First-principles data

## gas-phase dissociative ionization e⁻ + SnF4(NHMe2) → SnF4 + HNMe2⁺ + 2 e⁻
r²SCAN-D4//ωB97X-D3(BJ) results
remark: not checked against measurements
thermodynamic threshold energy at 0 K: 9.43 eV

## polar dissociation of an isolated H$_{3}$PO$_{4}$ molecule to HOPO$_{2}$OH⁻ and H⁺ by electron impact, parent molecule: phosphoric acid
r²SCAN-D4//ωB97X-D3(BJ) results
remark: not checked against measurements
thermodynamic threshold energy at 0 K: 14.21 eV

## gas-phase dissociative ionization e⁻ + SnMe3(OH) → SnMe2(OH)⁺ + CH3 + 2 e⁻
PBE0-D3(BJ)//ωB97X-D3(BJ) results
remark: not checked against measurements
thermodynamic threshold energy at 0 K: 9.43 eV

## the gas-phase dissociative electron attachment e⁻ + Si(GeH3)F3 → Si(GeH3)F2⁻ + F
B2GP-PLYP-D3(BJ)//ωB97X-D3(BJ) results
remark: not checked against measurements
thermodynamic threshold energy at 0 K: 4.74 eV

## gas-phase dissociative electron attachment e⁻ + Al(OiPr) → Al + OiPr⁻
r²SCAN-D4//ωB97X-D3(BJ) results
remark: not checked against measurements
thermodynamic threshold energy at 0 K: 3.21 eV

## gas-phase dissociative electron attachment e⁻ + AlH2(hmds) → AlH(hmds) + H⁻, hmds: bis(trimethylsilyl)amido
B2GP-PLYP-D3(BJ)//ωB97X-D3(BJ) results
remark: not checked against measurements
thermodynamic threshold energy at 0 K: 3.02 eV

## the gas-phase ion-pair formation e⁻ + SnEt → Sn⁻ + C2H5⁺ + e⁻
CCSD(T)//ωB97X-D3(BJ) results
remark: not checked against measurements
thermodynamic threshold energy at 0 K: 8.89 eV

## gas-phase ion-pair formation e⁻ + Zr(OtBu)4 → Zr(OtBu)3⁺ + OtBu⁻ + e⁻
r²SCAN-D4//ωB97X-D3(BJ) results
remark: not checked against measurements
thermodynamic threshold energy at 0 K: 8.59 eV

## SiI⁺ + I + 2e⁻ channel in electron ionization of gaseous SiI$_{2}$
PBE0-D3(BJ)//ωB97X-D3(BJ) results
remark: not checked against measurements
thermodynamic threshold energy at 0 K: 10.21 eV

## gas-phase ion-pair formation e⁻ + SiH2(NMe2)2 → SiH(NMe2)2⁺ + H⁻ + e⁻
ωB97M-V//ωB97X-D3(BJ) results
remark: not checked against measurements
thermodynamic threshold energy at 0 K: 8.52 eV

## gas-phase dissociative ionization e⁻ + SiCpF2 → SiCpF⁺ + F + 2 e⁻
CCSD(T)//ωB97X-D3(BJ) results
remark: not checked against measurements
thermodynamic threshold energy at 0 K: 12.71 eV

## gas-phase dissociative electron attachment e⁻ + SiMe3(OEt) → SiMe2(OEt) + CH3⁻
PBE0-D3(BJ)//ωB97X-D3(BJ) results
remark: not checked against measurements
thermodynamic threshold energy at 0 K: 3.90 eV

## the gas-phase dissociative ionization e⁻ + YCl2I → YCl2 + I⁺ + 2 e⁻
PBE0-D3(BJ)//ωB97X-D3(BJ) results
remark: not checked against measurements; includes a large, rough spin-orbit shift
thermodynamic threshold energy at 0 K: 14.20 eV

## gas-phase ion-pair formation e⁻ + SiHEt → SiH⁻ + C2H5⁺ + e⁻
PBE0-D3(BJ)//ωB97X-D3(BJ) results
remark: not checked against measurements
thermodynamic threshold energy at 0 K: 9.70 eV

## gas-phase dissociative electron attachment e⁻ + ZnEt2 → ZnEt + C2H5⁻
CCSD(T)//ωB97X-D3(BJ) results
remark: not checked against measurements
thermodynamic threshold energy at 0 K: 3.14 eV

## gas-phase DI channel e⁻ + IrHCl₃ → 2e⁻ + IrHCl₂⁺ + Cl
PBE0-D3(BJ)//ωB97X-D3(BJ) results
remark: not checked against measurements
thermodynamic threshold energy at 0 K: 12.00 eV

## neutral loss of CO on electron ionization of gaseous RuI(CO)$_{2}$ (products: RuI(CO)⁺ + CO + 2 e⁻)
r²SCAN-D4//ωB97X-D3(BJ) results
remark: not checked against measurements
thermodynamic threshold energy at 0 K: 10.54 eV

## gas-phase EI fragmentation pathway SiHFBr + e⁻ → SiHBr + F⁺ + 2e⁻
ωB97M-V//ωB97X-D3(BJ) results
remark: not checked against measurements
thermodynamic threshold energy at 0 K: 22.38 eV

## electron-induced dipolar dissociation of gaseous SnH$_{3}$(NCO) into H⁻ and SnH$_{2}$(NCO)⁺
B2GP-PLYP-D3(BJ)//ωB97X-D3(BJ) results
remark: not checked against measurements
thermodynamic threshold energy at 0 K: 10.32 eV

## gas-phase ion-pair formation e⁻ + MgCl(NHMe) → MgCl⁻ + NHMe⁺ (rearranged) + e⁻
B2GP-PLYP-D3(BJ)//ωB97X-D3(BJ) results
remark: not checked against measurements
thermodynamic threshold energy at 0 K: 7.57 eV

## fragmentation of gaseous AlCl(SH) into AlCl and SH⁻ upon electron capture
CCSD(T)//ωB97X-D3(BJ) results
remark: not checked against measurements
thermodynamic threshold energy at 0 K: -0.27 eV

## electron-induced dipolar dissociation of gaseous SOF into O⁻ and SF⁺
r²SCAN-D4//ωB97X-D3(BJ) results
remark: not checked against measurements
thermodynamic threshold energy at 0 K: 14.14 eV

## gas-phase dissociative ionization e⁻ + B(NMe3) → B + NMe3⁺ + 2 e⁻
ωB97M-V//ωB97X-D3(BJ) results
remark: not checked against measurements
thermodynamic threshold energy at 0 K: 8.63 eV

## gas-phase dissociative electron attachment e⁻ + Bi(vinyl) → Bi⁻ + C2H3
B2GP-PLYP-D3(BJ)//ωB97X-D3(BJ) results
remark: not checked against measurements
thermodynamic threshold energy at 0 K: 1.12 eV

## the gas-phase ion-pair formation e⁻ + GaMe(OH)2 → Ga(OH)2⁻ + CH3⁺ + e⁻
ωB97M-V//ωB97X-D3(BJ) results
remark: not checked against measurements
thermodynamic threshold energy at 0 K: 10.89 eV

## dissociative electron attachment to gas-phase SnH$_{3}$(SH) yielding SnH$_{2}$(SH)⁻ + H
CCSD(T)//ωB97X-D3(BJ) results
remark: not checked against measurements
thermodynamic threshold energy at 0 K: 0.79 eV

## H⁻ production by DEA to gas-phase CHF$_{2}$CF$_{2}$CHF$_{2}$ with CHF$_{2}$CF$_{2}$CF$_{2}$ as the neutral fragment, parent molecule: 1,1,2,2,3,3-hexafluoropropane
B2GP-PLYP-D3(BJ)//ωB97X-D3(BJ) results
remark: not checked against measurements
thermodynamic threshold energy at 0 K: 3.76 eV

## neutral loss of CO on electron ionization of gaseous RuBr(CO)$_{4}$ (products: RuBr(CO)$_{3}$⁺ + CO + 2 e⁻)
ωB97M-V//ωB97X-D3(BJ) results
remark: not checked against measurements
thermodynamic threshold energy at 0 K: 8.94 eV

## dissociative electron attachment to gas-phase B(SiCl$_{3}$)Cl$_{2}$ yielding B(SiCl$_{3}$)Cl⁻ + Cl
CCSD(T)//ωB97X-D3(BJ) results
remark: not checked against measurements; a ground state's spin is unsure
thermodynamic threshold energy at 0 K: 3.26 eV

## process e⁻ + IrH(CO)$_{4}$ → IrH(CO)$_{3}$⁻ + CO (DEA, gas phase)
ωB97M-V//ωB97X-D3(BJ) results
remark: not checked against measurements
thermodynamic threshold energy at 0 K: -0.19 eV

## gas-phase dissociative electron attachment e⁻ + Nb(NtBu)(OH)3 → Nb(OH)3 + NtBu⁻
B2GP-PLYP-D3(BJ)//ωB97X-D3(BJ) results
remark: not checked against measurements; a ground state's spin is unsure
thermodynamic threshold energy at 0 K: 5.76 eV

## gas-phase EI fragmentation pathway TaH$_{3}$ + e⁻ → TaH$_{2}$ + H⁺ + 2e⁻
ωB97M-V//ωB97X-D3(BJ) results
remark: not checked against measurements; a ground state's spin is unsure
thermodynamic threshold energy at 0 K: 16.66 eV